{"compound": "Al3Na4Si3O12Br", "space_group": "P-43n, no. 218", "method": "r2SCAN", "closest Si–O contact distance [angstrom]": 1.62, "closest Al–O contact distance [angstrom]": 1.74, "closest Na–O contact distance [angstrom]": 2.33, "closest Na–Br contact distance [angstrom]": 2.87}
{"compound": "TaBaO2N", "space_group": "P4/mmm, no. 123", "method": "r2SCAN", "closest Ta–N contact distance [angstrom]": 2.05, "closest Ta–O contact distance [angstrom]": 2.05, "closest Ba–N contact distance [angstrom]": 2.90}
{"compound": "Al2TeS2", "space_group": "I41md, no. 109", "method": "r²SCAN+rVV10", "closest Al–S contact distance [angstrom]": 2.27, "closest Al–Te contact distance [angstrom]": 2.56}
{"compound": "Ba3CaRhO6", "space_group": "R-3c", "method": "r2SCAN", "closest Rh–O contact distance [angstrom]": 2.05, "closest Ca–O contact distance [angstrom]": 2.35, "closest Ba–O contact distance [angstrom]": 2.70}
{"compound": "LiMnVF6", "space_group": "P42nm", "method": "r²SCAN+U", "closest V–F contact distance [angstrom]": 1.93, "closest Li–F contact distance [angstrom]": 2.03, "closest Mn–F contact distance [angstrom]": 2.08}
{"compound": "NaScAs2O7", "space_group": "C2", "method": "r2SCAN", "closest As–O contact distance [angstrom]": 1.66, "closest Sc–O contact distance [angstrom]": 2.07, "closest Na–O contact distance [angstrom]": 2.27}
{"compound": "Sr3SbBO3", "space_group": "P63/mmc, no. 194", "method": "r2SCAN", "closest B–O contact distance [angstrom]": 1.38, "closest Sr–O contact distance [angstrom]": 2.55, "closest Sr–Sb contact distance [angstrom]": 3.42}
{"compound": "magnesium gallium aluminum telluride (MgGaAlTe4)", "space_group": "I-4, no. 82", "method": "r²SCAN+rVV10", "closest Al–Te contact distance [angstrom]": 2.63, "closest Ga–Te contact distance [angstrom]": 2.63, "closest Mg–Te contact distance [angstrom]": 2.80}
{"compound": "magnesium zirconium nitride (MgZrN2)", "space_group": "R-3m, no. 166", "method": "r2SCAN", "closest Zr–N contact distance [angstrom]": 2.22, "closest Mg–N contact distance [angstrom]": 2.29}
{"compound": "ordered Sr0.5Ca0.5Te", "space_group": "R-3m, no. 166", "method": "r²SCAN+rVV10", "closest Ca–Te contact distance [angstrom]": 3.20, "closest Sr–Te contact distance [angstrom]": 3.31}
{"compound": "Ag2CrO2", "space_group": "P-3m1", "method": "r2SCAN", "closest Cr–O contact distance [angstrom]": 1.97, "closest Ag–O contact distance [angstrom]": 2.22}
{"compound": "SrFe3P4O14", "space_group": "P21/c, no. 14", "method": "r²SCAN+U", "closest P–O contact distance [angstrom]": 1.51, "closest Fe–O contact distance [angstrom]": 2.08, "closest Sr–O contact distance [angstrom]": 2.58}